First-principles data

Compound & Space group & System & Theory & Remark & Result \\
\hline
amorphous oxide with a metal composition of In:Ga:Zn = 10:1:1 & - & O atom (bonded to 3 In and 1 Zn; 3.84 Å from the defect) at an O vacancy (charge +2; the missing O was bonded to 2 In and 1 Zn; nearest metals Zn at 2.2 Å, In at 2.3 Å, In at 2.9 Å, Ga at 3.0 Å and In at 3.6 Å) & LAK on r²SCAN geometries & such values missed their lab check; a learned potential made the glass & ¹⁷O C_Q 3.10 MHz \\
Si–N bond cleavage in Si(OH)3-NHSi(OH)3 (a silicon nitride cluster model) by OH⁻ with N(CH3)4⁺ in aqueous solution & - & 3 additional explicit water molecules, 1 M preassociated etchant, associative pathway & PBE0-D3(BJ)/SMD//B3LYP-D4 & this method missed its lab check & Gibbs free energy change from the separated reactants to the product complex at 25 °C -71.3 kJ mol⁻¹ \\
2H-MoS2 (P63/mmc) with Br on 1.56% of the S sites (5.8×10²⁰ cm⁻³) & - & bulk layered crystal, periodic array of neutral dopants, at the undoped r2SCAN+rVV10 lattice, site symmetry m, no spin-orbit coupling & TASK on r²SCAN+rVV10 geometries & not checked against measurements; another form is close in energy, and other methods may prefer it & shift ΔE of the lowest CBM-derived majority-spin level upon doping -0.452 eV; majority-spin spectral weight of the lowest CBM sublevel 9 %; shift of the second-lowest majority-spin component of the split CBM relative to the undoped CBM -0.122 eV; second-lowest split CB-edge level spectral weight, majority spin 12 %; doping shift of the third-lowest level of the split conduction-band edge in the majority-spin channel -0.052 eV; spectral weight of the third-lowest component of the split conduction band edge, spin majority 38 % \\
HfN & Fm-3m & free-standing 1.75 nm thick (110) film, 11 atomic layers & r2SCAN meta-GGA & magnetic here, unlike the bulk, perhaps spuriously & density of states at the Fermi level 0.315 states/(eV atom) \\
the reaction 3 AlH3(N(CH3)3)(g) + WF6(g) → W(s) + 3 AlHF2(g) + 3 N(CH3)3(g) + 3 H2(g) & - & - & optB88-vdW//rev-vdW-DF2 & this method missed its lab check, putting depositions too far uphill & electronic reaction energy ΔE_r -3.57 eV; reaction Gibbs energy at 200 °C with all gaseous species at partial pressures of 1 bar -7.24 eV; reaction Gibbs energy at 300 °C with all gaseous species at partial pressures of 1 bar -7.94 eV; reaction Gibbs energy at 400 °C with all gaseous species at partial pressures of 1 bar -8.64 eV \\
As-site O near the Al2O3/In0.5Ga0.5As(001) interface with arsenic-terminated In0.5Ga0.5As & - & distance into In0.5Ga0.5As from interface 1 of 7.3 Å, interface 1 being the upper (001) face of In0.5Ga0.5As with As termination, against Al2O3, neighbours 2 Ga + 2 In & HSE06 hybrid DFT & one site in one model; one charge is only metastable; this method missed its lab check & vertical trap level above E_V of In0.5Ga0.5As, charge state 0 → +1 0.33 eV; relaxation energy after the vertical transition from charge 0 to +1 0.51 eV; mass-weighted structural difference between the equilibrium geometries in charge states +1 and 0 5.3 amu^½ Å \\
bare Cu(111) & - & F atom (bonded to C; one of 2 alike) of intact adsorbed CF2, coverage 1.14 per nm² & RPBE ΔSCF on r²SCAN+rVV10 geometries & not checked against measurements & F 1s binding energy shift relative to F bonded to C in gas-phase CF2 (work function of the adsorbate-free surface added) -4.84 eV \\
amorphous In-Zn oxide (In:Zn = 2:1) & - & O atom (bonded to 4 In; 3.56 Å from the defect) at an O vacancy holding two H (charge 0; as two H on metals; the missing O was bonded to 4 In; nearest metals In at 2.1 Å, In at 2.3 Å, In at 2.4 Å, In at 2.8 Å and Zn at 3.7 Å) & r2SCAN meta-GGA & not checked against measurements; a learned potential made the glass; with the core hole its sign may differ & initial-state oxygen 1s core-electron binding energy minus its mean value in the film without defects -0.14 eV; change in the atom's initial-state O 1s binding energy on introducing the defect 0.10 eV \\
baddeleyite-type HfO2 & - & mercury-for-hafnium substitution (Hg_Hf), charge -3, spin 1/2, about C1 symmetry, nucleus: O with 3 Hf at 2.06 to 2.12 Å, 2.39 Å from the atom with the most spin & r²SCAN on HSE06 geometries & this charge is never the stable one & ¹⁷O quadrupole coupling constant 0.41 MHz; ∫(ρ↑ − ρ↓) dV over the atom's Voronoi cell 0.073 electrons \\
α-cristobalite SiO2(101) with 4.9 single silanols per nm² & - & band of the rock of CH3 bonded to C (mixed with the C-C stretch of CH3 bonded to C; the 3rd highest in wavenumber of 5 such; 6 modes per cell) at the reacting site after the step O-H* + Hf(OiPr)4 → O-Hf(OiPr)3* + iPrOH, 1.6 nm² cell & r²SCAN+rVV10 & not checked against measurements; the product may have lower forms & infrared intensity per cell for polarization perpendicular to the surface 0.7 km/mol \\
bare hexagonal La2O3(0001) & - & C atom (bonded to O and Mo, and to La of the surface) of intact adsorbed Mo(CO)6, coverage 0.83 per nm² & r²SCAN ΔSCF on r²SCAN+rVV10 geometries & its lab check passed, but had no case like this; a bond of the surface opens; a little less sure, as it converged slowly & BE(C 1s) relative to E_vac of the surface prior to adsorption (single-line experimental calibration) 290.93 eV \\
Al(CH3)2Cl* → Al(CH3)2* + Cl* on Al-terminated Al3Ta(110) with 8.6 Cl nm⁻² preadsorbed & - & supercell area of 1.4 nm² & harmonic transition-state theory on rev-vdW-DF2 & this method missed its lab check on clean surfaces' barriers; the layer has a lower arrangement that the search missed; the surface itself rearranges; the layer rearranges into a higher form than its reference, and a lower one may exist; may include a further rebuilding of the surface; may be too fast, as any rise to the separated fragments isn't counted & log10(s_r) at 300 °C, with s_r the reactive sticking coefficient without blocking by the layer -20.1 \\
the gas-phase abstraction Ir(cod)Cp + CH3 → Ir(cyclo[CH2CH2CHCHCH2CHCHCH])Cp + CH4 & - & cod: 1,5-cyclooctadiene & transition-state theory with Eckart tunneling on ωB97M-V//ωB97X-D3(BJ) & not checked against measurements & common logarithm of the limiting high-pressure reaction probability per collision at 100 °C -8.8; common logarithm of the limiting high-pressure reaction probability per collision at 200 °C -8.0; common logarithm of the limiting high-pressure reaction probability per collision at 300 °C -7.4; common logarithm of the limiting high-pressure reaction probability per collision at 400 °C -6.9 \\
AlP (F-43m) with Se on 6.25% of the P sites (1.5×10²¹ cm⁻³) & - & periodic array of neutral dopants, at the undoped r2SCAN lattice, no spin-orbit coupling & TASK on r²SCAN geometries & not checked against measurements & E_F relative to the CB edge 0.526 eV \\
clean (10-10) surface of AlN & - & reaction C3H8(g) → CH(CH3)2* + H* (dissociative adsorption; CH(CH3)2 goes to the Al atom and H to the N atom) at two bonded surface atoms (bare Al and bare N), 1.23 nm² supercell & rev-vdW-DF2//r²SCAN+rVV10 & r2SCAN+rVV10 missed its lab check on barriers & E_a (relative to the adsorbed state) 0.84 eV; transition state energy with respect to the isolated reactants 0.34 eV; reverse barrier 1.78 eV; maximum uphill energy along the reaction pathway, from any state to any later one 0.84 eV \\
amorphous Ga-Zn-O with Ga:Zn = 2:1 & - & Ga atom (bonded to 5 O at 1.88 to 2.03 Å), melt-quench model no. 3, without defects & r²SCAN with semicore states & such values missed their lab check; a learned potential made the glass; the sign means little, as η is near 1 & ⁷¹Ga quadrupolar coupling constant C_Q -14.9 MHz \\
amorphous InGaZnO4 with 6.9 OH per nm² & - & band of the Mo-O stretch of O bonded to Ga and Mo (mixed with the Ga-O stretch of O bonded to Ga and Mo; bend of OH bonded to two Zn; one mode per cell) at the reacting site before the step O-MoO2Cl* + H2O → O-MoO2(OH)* + HCl (earlier: MoO2Cl2 binds at O-H and loses Cl as HCl), 1.2 nm² cell & r²SCAN+rVV10 & not checked against measurements; one small patch, and a learned potential made the glass & infrared intensity per cell for polarization perpendicular to the surface 9.0 km/mol \\
diamond cubic Si & Fd-3m & Au on Si's site next to interstitial Mn, net spin 4 μB at charge 0 and 5 μB at charge -1 & r²SCAN + one-dimensional multiphonon theory with HSE06 coupling & the carrier changes its orbital on the way; other routes probably dominate; such values missed their lab check badly, and real capture can be far faster & direct multiphonon-emission cross section for conduction-band electron capture at 300 K, q = 0 1.5e-16 cm² \\
4H-SiC & P63mc & Cd on C's site, 4H polytype, hexagonal (h) C site, neutral, 2 unpaired electrons & HSE06 hybrid DFT & its small supercell probably lowers the symmetry; from a small supercell, whose images affect the defect strongly & nearest-neighbor Cd–Si distance 2.25 Å; radial force constant of the shortest Cd–Si pair 15.7 eV/Å²; 2nd to 4th shortest Cd–Si interatomic distance 2.28 Å; k_stretch(Cd–Si) for the 2nd–4th closest Si atoms to Cd 12.8 eV/Å² \\
sinoite (Si2N2O) & - & manganese-for-silicon substitution (Mn_Si), net spin moment: 3 μB for charge 0, 4 μB for charge -1 & HISS & such values missed their lab check & emission FWHM at 0 K for electron capture in charge state 0 0.67 eV; spectral width of the emission at T = 0 K (h⁺ capture, initial q = -1) 0.60 eV \\
zinc-blende ZnS(110) slab bearing two intact H2S, one SH and one H for every three surface Zn atoms & - & band of the torsion of SH2 bonded to Zn (one mode per cell) at the reacting site before the step S-H* + HfCl4 → S-HfCl3* + HCl, 1.2 nm² surface cell & r²SCAN+rVV10 & - & harmonic frequency 334 cm⁻¹; harmonic frequency with H replaced by D 240 cm⁻¹ \\
β-Ga2O3 & C2/m & Ca on Ga's site next to Fe on Ga's site, charge -1, spin 5/2, on the Ga site with 6 O at a mean 2.00 Å and the Ga site with 6 O at a mean 2.00 Å, about C1 symmetry, nucleus: O with 2 Ga at 1.83 to 1.97 Å, 1 Fe at 2.07 Å and 1 Ca at 2.31 Å, 2.07 Å from the atom with the most spin & HSE06 hybrid DFT & - & ¹⁷O hyperfine coupling (A_xx + A_yy + A_zz)/3 -11.5 MHz; uniaxial hyperfine constant b of the oxygen-17 nucleus (A∥ = a + 2b) -2.38 MHz; ¹⁷O quadrupole coupling constant 4.23 MHz; electric field gradient asymmetry parameter 0.77; ∫(ρ↑ − ρ↓) dV over the atom's Voronoi cell 0.086 electrons; net s-electron spin within the atom's projector augmented-wave sphere 0.007 electrons \\
Ge-H scission in the SiGe cluster model GeH2(SiH3)-H by H2O, assisted by H3PO4, in water & - & 3 additional explicit water molecules, 1 M etchant, direct pathway without adduct formation & ωB97M-V/SMD//B3LYP-D4 & this method missed its lab check; ωB97M-V's barriers for Ge and SiGe are far above those from measured etch rates & Gibbs free energy of activation ΔG‡ at 25 °C for the greatest climb from the reactants or any previously reached minimum 156.4 kJ mol⁻¹; log10 of the reaction rate per bond in 1/s from the Eyring equation at 25 °C with 1 M etchant -14.6; common logarithm of the per-bond second-order rate constant k_2 in L mol⁻¹ s⁻¹ (Eyring theory, 25 °C, infinite dilution) -14.6 \\
hexagonal WSe2 & P63/mmc & 2H phase, sheared along [-12-10] on (10-10), remaining stresses zero & optB88-vdW & not checked against measurements & engineering shear strain γ_m corresponding to the stress maximum 21 % \\
amorphous oxide with a metal composition of In:Ga:Zn = 1:4:1 & - & O atom (bonded to 2 In and 1 Ga; 3.94 Å from the defect) at an O vacancy holding two H (charge 0; as two H on metals; the missing O was bonded to 1 In, 1 Ga and 1 Zn; nearest metals Zn at 2.1 Å, Ga at 2.2 Å, In at 2.6 Å, Ga at 2.8 Å and Zn at 3.1 Å) & r2SCAN meta-GGA & not checked against measurements; a learned potential made the glass; with the core hole its sign may differ & initial-state oxygen 1s core-electron binding energy minus its mean value in the film without defects 0.08 eV; change in the atom's initial-state O 1s binding energy on introducing the defect 0.17 eV \\
XeF2 adsorbed on bare In0.5Ga0.5As(110) & - & coverage 0.69 per nm², reacted: split into Xe (unbound), F (on Ga) and F (on As), 2 Xe-F bonds opened & HSE06-D3//r²SCAN+rVV10 & the same calculation in r2SCAN+rVV10 missed its lab check; the alloy is an ordered stand-in; other products may be lower & reactive adsorption energy relative to the gas-phase molecule (negative = exothermic) -5.15 eV \\
(2×2)-O/Ru(0001) (0.25 ML, hcp hollow) & - & N atom (bonded to 2 C and Hf; one of 2 alike) of intact adsorbed HfCp(NMe2)3, coverage 0.99 × 10¹⁴ cm⁻² & r²SCAN ΔSCF on r²SCAN+rVV10 geometries & not checked against measurements; the hole is probably overscreened in this small cell & core-level N 1s binding-energy shift (relative to N bonded to 2 C and Hf in gaseous HfCp(NMe2)3, a mean over 3 such atoms, after adding the adsorbate-free surface's work function) 0.04 eV; final-state (screening) part of the N 1s shift (relative to N bonded to 2 C and Hf in gaseous HfCp(NMe2)3, a mean over 3 such atoms, after adding the adsorbate-free surface's work function) -1.51 eV \\
F-43m phase of BP with Se-for-P substitution at 6.25% of the P positions (doping level 2.7×10²¹ cm⁻³) & - & periodically doped with neutral impurities, r2SCAN cell parameters from before doping, excluding SOC & HSE06 on r²SCAN geometries & not checked against measurements & change in VBM energy due to doping, with the host atom cores as reference -0.137 eV; spectral weight retained by the valence band edge 99 %; Se character of the VBM 3.0 %; energy shift of the bottom of the conduction band on doping, with the cores of the host atoms lined up -0.208 eV; Bloch character retained by the conduction band edge 96 %; proportion of the CBM wavefunction residing on Se 6.3 % \\
hexagonal BN & - & beryllium-for-boron substitution complexed with a nitrogen-on-boron antisite defect (Be_B–N_B), at the measured lattice, charge 0, spin 1/2, about Cs symmetry, nucleus: N with 1 N at 1.40 Å and 2 B at 1.46 to 1.51 Å, 1.4 Å from the atom with the most spin & r²SCAN on HSE06 geometries & - & C_Q(¹⁴N) 5.63 MHz; ∫(ρ↑ − ρ↓) dV over the atom's Voronoi cell 0.077 electrons \\
θ-Al2O3 & - & nitrogen-for-oxygen substitution complexed with a silicon-for-aluminum substitution (N_O–Si_Al), 0 charge state, 4-fold coordinated O site, Cs symmetry & HSE06 at r²SCAN's lattice & - & N–Si bond length at the defect 1.675 Å \\
a single Ga adatom on Au(100) & - & - & DFT (PBEsol) & the same calculation in r2SCAN+rVV10 missed its lab check on barriers & lowest-barrier direction's hop activation energy 0.637 eV \\
interstitial Si near the interface of Si4O5N2 on Si(001) & - & 1.6 Å into the Si from interface 1, bonded to 1 N + 1 O + 1 Si at charge +2, bonded to 2 Si at charge -1, Fermi level at the VBM of Si, against Si & HSE06 hybrid DFT & one site in one model; the defect moves or rebonds away from this site; not checked against measurements & formation energy (q = +1) 2.87 eV; formation energy (q = 0) 2.01 eV \\